First-principles data

Task: estimate the r²SCAN+rVV10 result for the initially bare (110) surface of rutile SnO2 after exchanging 0.8 oxygen atoms per square nanometer for 2 bromine atoms apiece (1.29 nm² cell) (remark: sensitive to the slab's thickness).
Answer: mean Bader charge before the modification (surface Sn bonded to 1 Br of the added atoms) 2.55 e, mean Bader charge after the modification (surface Sn bonded to 1 Br of the added atoms) 2.47 e, mean length of the intact back bonds to O before the modification (surface Sn bonded to 1 Br of the added atoms) 2.081 Å and mean length of the intact back bonds to O after the modification (surface Sn bonded to 1 Br of the added atoms) 2.073 Å

Q: What does r²SCAN+rVV10 give for initially pristine α-Al2O3(1-102) after substitution of 2 F for each of 0.8 O atoms per nm² (1.22 nm² cell)?
A: The mean Bader charge before the modification (surface Al bonded to 1 F of the added atoms) is 2.58 e, the mean Bader charge after the modification (surface Al bonded to 1 F of the added atoms) is 2.59 e, the mean length of the intact back bonds to O before the modification (surface Al bonded to 1 F of the added atoms) is 1.909 Å and the mean length of the intact back bonds to O after the modification (surface Al bonded to 1 F of the added atoms) is 1.863 Å.

Task: estimate the r²SCAN+rVV10 result for TiO2-terminated tetragonal SrTiO3(001), initially clean, with 7.4 HCl nm⁻² adsorbed (1.21 nm² cell) (remark: a rebuilt layer, which a real surface needn't reach).
Answer: mean Bader charge before the modification (surface Ti bonded to 1 Cl of the added atoms) 2.29 e, mean Bader charge after the modification (surface Ti bonded to 1 Cl of the added atoms) 2.30 e, mean length of the intact back bonds to O before the modification (surface Ti bonded to 1 Cl of the added atoms) 1.929 Å and mean length of the intact back bonds to O after the modification (surface Ti bonded to 1 Cl of the added atoms) 1.968 Å

Q: What does r²SCAN+rVV10 give for Br-covered CoSi2(111), Si-Co-Si trilayer terminated (16.4 Br per nm², starting from the bare surface) (1.10 nm² cell) (remark: a rebuilt layer, which a real surface needn't reach; r2SCAN+rVV10's magnetism here may be an artefact)?
A: The mean Bader charge before the modification (surface Co bonded to 1 Br of the added atoms) is -1.02 e, the mean Bader charge after the modification (surface Co bonded to 1 Br of the added atoms) is -0.42 e, the mean length of the intact back bonds to Si before the modification (surface Co bonded to 1 Br of the added atoms) is 2.296 Å and the mean length of the intact back bonds to Si after the modification (surface Co bonded to 1 Br of the added atoms) is 2.312 Å.

Task: estimate the r²SCAN+rVV10 result for AlN(10-10) with OH singly capping each uppermost Al and H singly capping each uppermost N, at an adsorbed HCl loading of 6.5 per nm² (0.93 nm² cell) (remark: a rebuilt layer, which a real surface needn't reach; the starting surface has a lower form).
Answer: mean Bader charge before the modification (surface N bonded to 1 H of the added atoms) -2.50 e, mean Bader charge after the modification (surface N bonded to 1 H of the added atoms) -2.08 e, mean length of the intact back bonds to Al before the modification (surface N bonded to 1 H of the added atoms) 1.883 Å and mean length of the intact back bonds to Al after the modification (surface N bonded to 1 H of the added atoms) 1.907 Å

Q: What does r²SCAN+rVV10 give for the HfN(100) surface carrying 29.4 adsorbed fluorine atoms per nm², with no adsorbates beforehand (0.81 nm² cell) (remark: a rebuilt layer, which a real surface needn't reach; the slab may be too thin)?
A: The mean Bader charge before the modification (lifted surface Hf bonded to 4 F of the added atoms) is 2.04 e, the mean Bader charge after the modification (lifted surface Hf bonded to 4 F of the added atoms) is 2.61 e, the mean length of the intact back bonds to N before the modification (lifted surface Hf bonded to 4 F of the added atoms) is 2.262 Å and the mean length of the intact back bonds to N after the modification (lifted surface Hf bonded to 4 F of the added atoms) is 2.225 Å.

Q: What does r²SCAN+rVV10 give for germanium (100)-(2×1) whose dimers each hold one OH and one hydrogen, all OH on the same side of the row, after 0.8 OH per nm² are replaced by chlorine (1.28 nm² cell)?
A: The mean Bader charge before the modification (surface Ge bonded to 1 Cl of the added atoms) is 0.65 e, the mean Bader charge after the modification (surface Ge bonded to 1 Cl of the added atoms) is 0.45 e, the mean length of the intact back bonds to Ge before the modification (surface Ge bonded to 1 Cl of the added atoms) is 2.469 Å and the mean length of the intact back bonds to Ge after the modification (surface Ge bonded to 1 Cl of the added atoms) is 2.467 Å.

Q: What does r²SCAN+rVV10 give for initially clean GaAs(110) with 0.7 adsorbed HCl molecules per nm² (1.35 nm² cell)?
A: The mean Bader charge before the modification (surface As bonded to 1 H of the added atoms) is -0.63 e, the mean Bader charge after the modification (surface As bonded to 1 H of the added atoms) is -0.30 e, the mean length of the intact back bonds to Ga before the modification (surface As bonded to 1 H of the added atoms) is 2.435 Å and the mean length of the intact back bonds to Ga after the modification (surface As bonded to 1 H of the added atoms) is 2.473 Å.

Task: estimate the r²SCAN+rVV10 result for the In0.5Ga0.5As(110) surface carrying 11.0 adsorbed chlorine atoms per nm², with no adsorbates beforehand (1.46 nm² cell) (remark: a rebuilt layer, which a real surface needn't reach; the alloy is an ordered stand-in).
Answer: mean Bader charge before the modification (surface As bonded to 1 Cl of the added atoms) -0.66 e and mean Bader charge after the modification (surface As bonded to 1 Cl of the added atoms) 0.60 e

Q: What does r²SCAN+rVV10 give for originally adsorbate-free β-Si3N4(10-10) following uptake of 3.0 H atoms nm⁻² (1.32 nm² cell) (remark: a rebuilt layer, which a real surface needn't reach)?
A: The mean Bader charge before the modification (surface Si bonded to 1 H of the added atoms) is 3.11 e, the mean Bader charge after the modification (surface Si bonded to 1 H of the added atoms) is 3.13 e, the mean length of the intact back bonds to N before the modification (surface Si bonded to 1 H of the added atoms) is 1.688 Å and the mean length of the intact back bonds to N after the modification (surface Si bonded to 1 H of the added atoms) is 1.730 Å.

Task: estimate the r²SCAN+rVV10 result for 4H polytype SiC(11-20), adsorbed S coverage 7.5 nm⁻² on the initially clean surface (1.07 nm² cell).
Answer: mean Bader charge before the modification (surface Si bonded to 1 S of the added atoms) 2.75 e, mean Bader charge after the modification (surface Si bonded to 1 S of the added atoms) 2.58 e, mean length of the intact back bonds to C before the modification (surface Si bonded to 1 S of the added atoms) 1.792 Å and mean length of the intact back bonds to C after the modification (surface Si bonded to 1 S of the added atoms) 1.943 Å

Q: What does r²SCAN+rVV10 give for tungsten (110) surface, bare before adsorption, with 1.2 × 10¹⁴ S atoms/cm² adsorbed (0.85 nm² cell)?
A: The mean Bader charge before the modification (surface W bonded to 1 S of the added atoms) is -0.07 e, the mean Bader charge after the modification (surface W bonded to 1 S of the added atoms) is 0.13 e, the mean length of the intact back bonds to W before the modification (surface W bonded to 1 S of the added atoms) is 2.718 Å and the mean length of the intact back bonds to W after the modification (surface W bonded to 1 S of the added atoms) is 2.738 Å.

Task: estimate the r²SCAN+rVV10 result for rhodium (100) surface, bare before adsorption, with 3.5 × 10¹⁴ Cl atoms/cm² adsorbed (1.15 nm² cell) (remark: its electronic state is in doubt).
Answer: mean Bader charge before the modification (surface Rh bonded to 1 Cl of the added atoms) -0.04 e, mean Bader charge after the modification (surface Rh bonded to 1 Cl of the added atoms) 0.07 e, mean length of the intact back bonds to Rh before the modification (surface Rh bonded to 1 Cl of the added atoms) 2.650 Å and mean length of the intact back bonds to Rh after the modification (surface Rh bonded to 1 Cl of the added atoms) 2.658 Å

Q: What does r²SCAN+rVV10 give for F-for-NH2 exchanged GaN(10-10) at 6.1 per nm², with one NH2 on each top Ga and one H on each top N before the exchange (0.99 nm² cell)?
A: The mean Bader charge before the modification (surface Ga bonded to 1 F of the added atoms) is 1.69 e, the mean Bader charge after the modification (surface Ga bonded to 1 F of the added atoms) is 1.80 e, the mean length of the intact back bonds to N before the modification (surface Ga bonded to 1 F of the added atoms) is 1.954 Å and the mean length of the intact back bonds to N after the modification (surface Ga bonded to 1 F of the added atoms) is 1.938 Å.

Task: estimate the r²SCAN+rVV10 result for the (111) surface of cubic bixbyite Y2O3, initially clean, after substitution of 2 Br for each of 3.1 O atoms per nm² (1.94 nm² cell) (remark: a rebuilt layer, which a real surface needn't reach).
Answer: mean Bader charge before the modification (surface Y bonded to 2 Br of the added atoms) 2.19 e, mean Bader charge after the modification (surface Y bonded to 2 Br of the added atoms) 2.16 e, mean length of the intact back bonds to O before the modification (surface Y bonded to 2 Br of the added atoms) 2.269 Å and mean length of the intact back bonds to O after the modification (surface Y bonded to 2 Br of the added atoms) 2.248 Å

Q: What does r²SCAN+rVV10 give for hydroxylated monoclinic ZrO2 (001) surface with 7.5 bridging OH/nm², after uptake of 7.5 HCl/nm² (1.07 nm² cell) (remark: a rebuilt layer, which a real surface needn't reach)?
A: The mean Bader charge before the modification (surface Zr bonded to 1 Cl of the added atoms) is 2.66 e, the mean Bader charge after the modification (surface Zr bonded to 1 Cl of the added atoms) is 2.68 e, the mean length of the intact back bonds to O before the modification (surface Zr bonded to 1 Cl of the added atoms) is 2.140 Å and the mean length of the intact back bonds to O after the modification (surface Zr bonded to 1 Cl of the added atoms) is 2.136 Å.